Computed values

- Y₆Ge₃TeSe₂ in C2/m: r2SCAN+rVV10 optical absorption per unit volume of a small spherical particle in water between 400 and 700 nm 15 μm²/μm³, optical absorption per unit volume of a small spherical particle in water between 700 and 1350 nm 5.9 μm²/μm³
- Sr3LaB24 in Cmmm: DFT (r2SCAN) ΔHf -0.56 eV/atom
- LaY₄As₅ in C2/m: r2SCAN+rVV10 R(450 nm) 35 %, R(550 nm) 34 %, R(633 nm) 36 %, R(650 nm) 37 %
- RbLi₇Si₂O₈ in C2/m: DFT (r2SCAN) 44 component of the elastic stiffness tensor in Voigt notation 43.1 GPa, 55 component of the elastic stiffness tensor in Voigt notation 37.2 GPa, 66 component of the elastic stiffness tensor in Voigt notation 41.0 GPa, 15 component of the elastic stiffness tensor in Voigt notation 9.0 GPa, 25 component of the elastic stiffness tensor in Voigt notation 2.1 GPa, 35 component of the elastic stiffness tensor in Voigt notation -7.2 GPa
- Ti2Pd5Pt5 in C2/m: DFT (r2SCAN) optical absorption per unit volume of a small spherical particle in water between 400 and 700 nm 8.4 μm²/μm³, optical absorption per unit volume of a small spherical particle in water between 700 and 1350 nm 3.0 μm²/μm³
- CsCeCo₂Br₈ in R3̄: hybrid DFT (HSE06) computed electronic band gap 3.58 eV
- InSb₂Se₃ in P3̄m1: r2SCAN+rVV10 shear modulus G 11.3 GPa, modulus of elasticity in tension 30.4 GPa, ν 0.34, volumetric mass density 5.99 g/cm³, bulk modulus B 25.1 GPa, universal anisotropy index A^U 2.1
- LuPdSn in P6̄2m: DFT (r2SCAN) bulk modulus B 105 GPa
- Sc₃Ru₂PtGa₃ in P6̄2m: DFT (r2SCAN) 11 component of the elastic stiffness tensor in Voigt notation 191 GPa, 12 component of the elastic stiffness tensor in Voigt notation 130 GPa, 13 component of the elastic stiffness tensor in Voigt notation 115 GPa, 33 component of the elastic stiffness tensor in Voigt notation 145 GPa, 44 component of the elastic stiffness tensor in Voigt notation 53.4 GPa
- SrAcScO₄ in I4mm: DFT (r2SCAN) Sc–O nearest-neighbor distance 2.03 angstrom, Sr–O nearest-neighbor distance 2.42 angstrom, Ac–O nearest-neighbor distance 2.44 angstrom
- C₂₀H₁₆Cl₂N₄O₈Pt in P1̄: r2SCAN+rVV10 electron effective mass at 7° from the a axis 4.6 m_e, effective mass of electrons (19° from the normal to the a–c plane) 9.9 m_e
- Ca₂HfPt₇P₃ in I4̄m2: DFT (r2SCAN) mean atomic volume 17.2 Å3/atom